LAK on r²SCAN geometries gives an O atom (bonded to 2 In, 1 Ga and 1 Zn; 3.50 Å from the defect) at an O vacancy holding one H (charge +1; as H on metal; the missing O was bonded to 2 In and 1 Ga; nearest metals Ga at 1.8 Å, In at 2.3 Å, In at 2.4 Å, Ga at 3.3 Å and Zn at 3.4 Å) in low-density amorphous InGaZnO4 (4.75 g/cm³) (remark: such values missed their lab check; a learned potential made the glass; the sign means little, as η is near 1) an oxygen-17 quadrupolar coupling C_Q of 3.54 MHz.
r2SCAN predicts that an In atom (neighbours O at 2.06, 2.22, 2.26, 2.33, 2.52 and 2.55 Å; nearest metal Zn at 2.77 Å; 2.78 Å from the defect) with the most spin in its sphere at an O vacancy (charge +1; the missing O was bonded to 2 In and 2 Zn; nearest metals Zn at 1.7 Å, In at 2.3 Å, In at 2.8 Å, Zn at 3.1 Å and Ga at 3.1 Å) in non-crystalline In–Ga–Zn oxide with [In]:[Ga]:[Zn] = 1:1:2 (remark: not checked against measurements; a learned potential made the glass; it may ionize in a larger cell; this method's Ga and In couplings were 30 to 70% too small in two measured radicals; the isotropic part lacks core polarization; this form is never the stable one in HSE06) has a ¹¹⁵In Fermi contact hyperfine coupling of 2473 MHz, a weakest principal hyperfine coupling to the indium-115 nucleus of 2427 MHz, a middle eigenvalue of the In-115 hyperfine matrix (ordered by magnitude) of 2431 MHz and a largest-magnitude principal value of the ¹¹⁵In hyperfine tensor of 2559 MHz.
HSE06 gives V_O in a-In-Zn-O (In:Zn = 1:2) (Δμ = 0 relative to ½O2, EF = CBM, sample 3 with 156 atoms) (remark: a learned potential made the glass; not checked against measurements) a sum of the lowest formation energy and the long-range migration barrier, charge +2 of 2.72 eV.
ωB97M(2) with measured sublimation enthalpies and rev-vdW-DF2's formation energy of the solid gives the reaction Ti(CH3CH(CH3)O)4(g) + 3 Al(CH3)3(g) → Al3Ti(s) + 4 CH3C(CH3)O(g) + 3 CH3CCH(g) + 19/2 H2(g) (remark: the same calculation in ωB97M-V missed its lab check) a ΔHr at 298 K of 12.87 eV.